First-principles data

| crystal | symmetry | system | theory | number of unpaired electrons per defect of charge +1 | number of unpaired electrons per defect of charge 0 | number of unpaired electrons per defect of charge -1 |
|---|---|---|---|---|---|---|
| monoclinic PtP₂S₆ | C2 | Br atom occupying a S lattice site (BrS), Wyckoff 4c, x = 0.24, y = -0.0, z = 0.76 | r²SCAN+rVV10 with HSE06 band edges | 0.00 | 1 | 0.00 |